Simulation summary

amorphous SiO2 with 4.1×10¹⁴ OH/cm², reaction Ru(tmm)(CO)3 → Ru(tmm)(CO)2* + CO (Ru(tmm)(CO)3 = tricarbonyl(trimethylenemethane)ruthenium) at a full inhibitor layer of 1,3-dimethylimidazol-2-ylidene (bound by IMe + H* → C5H9N2*; 0.7 per nm²), 1.45 nm² cell, gas at 10 Pa | transition-state theory on optB88-vdW//r2SCAN+rVV10 (remark: not checked against measurements; one patch of a glass that a learned potential made; the slab has a lower form; with estimated vibrations) | common logarithm of k_des in s⁻¹ for the volatile product at 250 °C: 12.5